{"compound": "perovskite KNiF3", "space_group": "Pm-3m, No. 221", "experiment": "ordered moment = 2.2 μB (cubic, for Ni, 4.2 K)", "method": "r²SCAN+U", "maximum local magnetic moment [μ_B]": 1.74, "spontaneous magnetization [T]": 0.00, "lowest energy among non-FM spin configurations, referenced to FM [meV per magnetic atom]": -72}
{"compound": "Y2MoO7", "space_group": "P-1", "method": "r²SCAN+rVV10", "maximum local magnetic moment [μ_B]": 0.60, "spontaneous magnetization [T]": 0.00, "lowest energy among non-FM spin configurations, referenced to FM [meV per magnetic atom]": -13}
{"compound": "TiNbCrMnNi", "space_group": "P4/nmm, No. 129", "method": "r²SCAN", "maximum local magnetic moment [μ_B]": 2.61, "spontaneous magnetization [T]": 0.00, "magnitude of the spin polarization at the Fermi level [%]": 0.00}
{"compound": "La2Mo2Te5", "space_group": "P21/m, No. 11", "method": "r²SCAN+rVV10", "remark": "the magnetic order is undecided", "maximum local magnetic moment [μ_B]": 0.33, "spontaneous magnetization [T]": 0.00, "magnitude of the spin polarization at the Fermi level [%]": 0.00, "lowest energy among non-FM spin configurations, referenced to FM [meV per magnetic atom]": 0.0}
{"compound": "NbFeSn", "space_group": "F-43m, No. 216", "method": "r²SCAN", "maximum local magnetic moment [μ_B]": 1.79, "spontaneous magnetization [T]": 0.21, "magnitude of the spin polarization at the Fermi level [%]": 100, "lowest energy among non-FM spin configurations, referenced to FM [meV per magnetic atom]": 13}
{"compound": "CrAs", "space_group": "P4/nmm, No. 129", "experiment": "CrAs (MnP type, Pnma): ordered moment = 1.67 μB (for Cr, double-helix order); CrAs (zincblende, F-43m): saturation magnetisation = 0.704 T", "method": "r²SCAN", "remark": "the magnetic order is undecided", "maximum local magnetic moment [μ_B]": 3.02, "spontaneous magnetization [T]": 0.00, "magnitude of the spin polarization at the Fermi level [%]": 0.00, "lowest energy among non-FM spin configurations, referenced to FM [meV per magnetic atom]": -1}
{"compound": "Sc4MnRuIn2", "space_group": "P4/mmm, No. 123", "method": "r²SCAN", "maximum local magnetic moment [μ_B]": 4.29, "spontaneous magnetization [T]": 0.00, "magnitude of the spin polarization at the Fermi level [%]": 0.00, "lowest energy among non-FM spin configurations, referenced to FM [meV per magnetic atom]": -57}
{"compound": "Sr3TaO5", "space_group": "Immm", "method": "r²SCAN", "remark": "the magnetic order is undecided", "maximum local magnetic moment [μ_B]": 0.08, "spontaneous magnetization [T]": 0.08, "magnitude of the spin polarization at the Fermi level [%]": 93}
{"compound": "Y2Co2Se5", "space_group": "P-1", "method": "r²SCAN+rVV10", "maximum local magnetic moment [μ_B]": 1.90, "spontaneous magnetization [T]": 0.00, "magnitude of the spin polarization at the Fermi level [%]": 0.00}
{"compound": "Nb5Mn3", "space_group": "Im-3m", "method": "r²SCAN", "remark": "the magnetic order is undecided", "maximum local magnetic moment [μ_B]": 0.51, "spontaneous magnetization [T]": 0.06, "magnitude of the spin polarization at the Fermi level [%]": 6, "lowest energy among non-FM spin configurations, referenced to FM [meV per magnetic atom]": 3}
{"compound": "NiSe2", "space_group": "Pnma, No. 62", "method": "r²SCAN+rVV10", "maximum local magnetic moment [μ_B]": 0.69, "spontaneous magnetization [T]": 0.00, "magnitude of the spin polarization at the Fermi level [%]": 0.00, "lowest energy among non-FM spin configurations, referenced to FM [meV per magnetic atom]": -23}
{"compound": "TiSi2O5", "space_group": "P1, No. 1", "method": "r²SCAN+U", "maximum local magnetic moment [μ_B]": 0.76, "spontaneous magnetization [T]": 0.04}
{"compound": "B19 VPt", "space_group": "Pmma", "method": "r²SCAN", "maximum local magnetic moment [μ_B]": 1.33, "spontaneous magnetization [T]": 0.00, "magnitude of the spin polarization at the Fermi level [%]": 0.00, "lowest energy among non-FM spin configurations, referenced to FM [meV per magnetic atom]": -121.2}
{"compound": "BeNi4Al6SiO16", "space_group": "I-42d", "method": "r²SCAN", "maximum local magnetic moment [μ_B]": 1.62, "spontaneous magnetization [T]": 0.00, "lowest energy among non-FM spin configurations, referenced to FM [meV per magnetic atom]": -6}
{"compound": "VSI", "space_group": "C2/m, No. 12", "method": "r²SCAN+rVV10", "remark": "the magnetic order is undecided", "maximum local magnetic moment [μ_B]": 1.74, "spontaneous magnetization [T]": 0.32, "lowest energy among non-FM spin configurations, referenced to FM [meV per magnetic atom]": 0.6}
{"compound": "Sc5Ge2", "space_group": "C2/c, No. 15", "method": "r²SCAN", "remark": "the magnetic order is undecided", "maximum local magnetic moment [μ_B]": 0.30, "spontaneous magnetization [T]": 0.00, "magnitude of the spin polarization at the Fermi level [%]": 0.00, "lowest energy among non-FM spin configurations, referenced to FM [meV per magnetic atom]": -3}